DFT results

compound	space group	system	functional	remark	result
Ga2CuTi (100)	P4/mmm	-	DFT (r2SCAN)	-	E_surf 1.72 J/m²
WCrO4	Cmmm	-	DFT (r2SCAN)	-	E_f -2.31 eV atom⁻¹
YGd3O6	Ia-3	-	hybrid DFT (HSE06)	-	computed VBM–CBM gap 5.28 eV
Sc5Si3 (10-12)	P63/mcm	-	DFT (r2SCAN)	-	E_surf 1.41 J/m²
GaNdC	C2/m	-	DFT (r2SCAN)	-	shear modulus G 54 GPa; Young's modulus of elasticity 134 GPa
Al3AgY2	R-3m	-	DFT (r2SCAN)	-	cell volume per atom 20.3 Å^3/atom
PbTi2O6	C2/m	-	hybrid DFT (HSE06)	without LO-TO splitting	highest Γ-point phonon frequency 751 cm^-1
Ru2LaSi2	I4/mmm	-	phonons alone in r2SCAN, at 300 K	-	electron MFP at 300 K (r²SCAN, incl. SOC correction if any) 10.5 nm; resistivity due to phonon scattering at 300 K, calculated with the r2SCAN functional and any correction for spin-orbit interaction 16.64 μΩ·cm
Na2AgP	Cmcm	(100) surface	r2SCAN+rVV10	-	ionisation energy 2.73 eV
Ho5Li3S8 (01-12)	R-3m	-	DFT (r2SCAN)	-	E_surf 0.60 J/m²
CuNa3O2	P42/mnm	-	DFT (r2SCAN)	-	optical permittivity ε_opt 3.17; lowest optical phonon frequency at Γ 69 cm^-1; ω_max(Γ) with LO–TO splitting 690 cm^-1; lowest polar phonon frequency 91 cm^-1; Δn(0) 0.09
Rb2KAlF6	Fm-3m	-	hybrid DFT (HSE06)	-	computed lowest direct bandgap 8.91 eV
Ba5Rh6O18	Im-3	-	DFT (r2SCAN)	-	integrated solar absorptance A_sol of an optically flat surface 73 %; light transmittance τ_v of a layer of thickness 10 nm under daylight illumination 74 %; localised surface plasmon Q factor (−ε_1/ε_2) for 633 nm light 0.00; R(633 nm) 16 %; mean imaginary relative permittivity ε″ due to interband transitions in the 800–2500 nm range 12.0; average C_abs/V of a small sphere in water (λ = 700–1350 nm) 12.6 μm² per μm³
YFe5Ga7	Imm2	(001) surface	DFT (r2SCAN)	-	E_surf 1.34 J/m²
ErPdSb	F-43m	-	r2SCAN+rVV10	-	bulk elastic modulus 105 GPa
AlCdSbSe (11-20)	R3m	-	DFT (r2SCAN)	-	ionisation energy 5.35 eV